Simulation summary

SevenNet-l3i5 (machine-learned potential) run on Pd8Fe in No. 139 (remark: without LO-TO splitting) finished: highest optical phonon frequency at Γ = 193 1/cm
HSE06 hybrid DFT run on Ni5Si3 in No. 193 finished: density of electronic states g(E) within roughly 0.4 eV on either side of the Fermi level = 0.246 states/eV per atom
rVV10 run on WMo3S2Se6 in Pmm2, Fe substituting for Mo (site 2 of 3), 1 in 6 finished: net spin magnetization integrated over the cell = 2 μB, maximum site-projected spin moment = 1.899 μB
r2SCAN+SOC run on LaScTl2Se4 in P2/m, Hf substituting for Sc, 1 in 4 (remark: doubtful: it includes the strain energy of another functional's geometry) finished: substitutional energy = 1.68 eV
DFT (PBEsol) run on SnAg2Se3 in No. 44, (010) face, film thickness 12.6 Å (remark: doubtful: the gap is so narrow that the bands may be crossed or inverted) finished: calculated minimum direct band gap = 0.029 eV
r2SCAN+rVV10 run on Y2NBi in P4/nmm, (100) surface, 4.5 Å film finished: specific surface energy = 1.11 J/m2
vdW-DF2 run on ordered Sn0.125Ge0.75Si0.125 in No. 8, neutral vacant germanium site (site 4 of 12), 32-site supercell finished: density of electronic states g(E) within roughly 0.4 eV on either side of the Fermi level = 0.170 states/eV per atom
MGGAC run on AgCo4Se8 in No. 119 finished: density of electronic states g(E) within roughly 0.4 eV on either side of the Fermi level = 0.478 states/eV per atom
AM05 run on Al5InSb6 in No. 156, neutral vacant aluminum site (site 1 of 5), 48-site supercell finished: maximum site-projected spin moment = 0.160 μB
r2SCAN+D3(BJ)-ATM run on Ga2In5As7 in No. 160, neutral vacant indium site (site 2 of 5), 42-site supercell (remark: doubtful: the moment doesn't fit the electron count, so bands are partly filled on this k-mesh) finished: net spin magnetization integrated over the cell = 0.556 μB, maximum site-projected spin moment = 0.127 μB
DFT (PBEsol) run on V7Ti5 in No. 164, (10-10) face, film thickness 4.3 Å finished: work function φ = 4.03 eV
r2SCAN meta-GGA run on ZnNi5Sc4 in No. 123, (110) face, film thickness 6.6 Å finished: density of electronic states g(E) within roughly 0.2 eV on either side of the Fermi level = 0.668 states/eV per atom
r2SCAN meta-GGA run on Al3Mn4Ti2 in No. 164, neutral titanium on the aluminum site (next to 8 Mn and 6 Ti), 36-site supercell (remark: doubtful) finished: density of electronic states g(E) within roughly 0.4 eV on either side of the Fermi level = 0.487 states/eV per atom, DOS spin polarization near EF = -52.24 %, net spin magnetization integrated over the cell = 14.93 μB, maximum site-projected spin moment = 2.796 μB
r2SCAN meta-GGA run on InVTiC in No. 186, (11-20) face, film thickness 4.6 Å finished: avg. NN distance rNN = 2.178 Å, film thickness t from the outermost nuclear positions = 3.242 Å, shortest interatomic contact = 1.904 Å
rMS-RPBEl run on Al2InNiIr2Ti3 in No. 38 finished: density of electronic states g(E) within roughly 0.4 eV on either side of the Fermi level = 0.389 states/eV per atom
HSE06 hybrid DFT run on WNbHfC3 in No. 156, scandium on the hafnium site, site fraction 1/4 (remark: doubtful: it includes the strain energy of another functional's geometry) finished: substitutional energy = -0.35 eV
DFT (PBEsol) run on BaAuZn2Si in I4mm, (100) surface, 6.6 Å film finished: density of electronic states g(E) within roughly 0.2 eV on either side of the Fermi level = 0.533 states/eV per atom
r2SCAN+rVV10 run on ZrGeO4 in No. 88, nickel on the germanium site, site fraction 1/4 finished: net spin magnetization integrated over the cell = 4 μB, maximum site-projected spin moment = 2.093 μB
DFT (PBEsol) run on LiBaBi in P4/nmm finished: lowest q = 0 optical phonon frequency ν_opt (minus sign if imaginary) = 51.38 1/cm
r2SCAN meta-GGA run on BaPt4Al6 in P-6m2, neutral Al vacancy (12-fold site), 33-atom cell finished: mean outward relaxation of the nearest neighbours around the defect = -0.005 Å, maximum host-atom displacement Δr_max = 0.178 Å
PBEsol+DMFT run on FeSi-type RuSi, tellurium on the silicon site, site fraction 1/16 finished: largest long-lived d-shell local moment in the paramagnetic state = 0.109 μB, instantaneous d-shell moment (maximum over sites) = 1.438 μB
r2SCAN+rVV10 run on CoTeBr in No. 59, 2D form, 2L finished: calculated band gap = 0.00 eV
r2SCAN meta-GGA run on CaIrO3-type MgGeO3, iron on the germanium site, site fraction 1/6 finished: net spin magnetization integrated over the cell = 4 μB, maximum site-projected spin moment = 3.274 μB
HSE06 hybrid DFT run on Zn2SSe in Cm, neutral Se vacancy (site 1 of 3), 36-atom cell, from the pure elements finished: formation energy E_f = 3.77 eV
SevenNet-l3i5 (machine-learned potential) run on Al4Au3PdY2 in No. 115, iron on the palladium site, site fraction 1/4 finished: substitutional energy = 1.31 eV
r2SCAN+D3(BJ) run on Sn2HfSe6 in No. 148, 2D form, 1-layer slab finished: electron affinity = 5.71 eV
r2SCAN meta-GGA run on AgCuIn2Te4 in I-42m, (100) surface, 9.5 Å film finished: ionization potential = 5.24 eV
r2SCAN meta-GGA run on Ca2NCl in No. 194, (11-20) face, film thickness 3.6 Å finished: ionization potential = 2.77 eV
HSE06 hybrid DFT run on BiFeO4 in No. 109, (110) face, film thickness 9.7 Å (remark: doubtful: it includes the strain energy of another functional's geometry) finished: specific surface energy = 0.70 J/m2
rVV10 run on ordered WSe1.5Te0.5 in No. 10, 2D form, 2L finished: cleavage energy = 0.48 J/m2
r2SCAN meta-GGA run on Ga5Cu2Ba in No. 71, (010) face, film thickness 10.6 Å finished: avg. NN distance rNN = 2.558 Å, film thickness t from the outermost nuclear positions = 9.559 Å, shortest interatomic contact = 2.323 Å
PET-OMat-S (machine-learned potential) run on A15 Mo3Si in Pm-3n, Ni substituting for Si, 1 in 8 finished: substitutional energy = 0.84 eV